Calculated properties

crystal	symmetry	system	functional	electron effective mass [electron masses]
cubic Sr₄SeO₃	Pm-3m, No. 221	-	GGA-PBEsol	0.45
cubic boron arsenide	F-43m, No. 216	(001) in-plane biaxial strain of -2.4%	GGA-PBEsol	0.29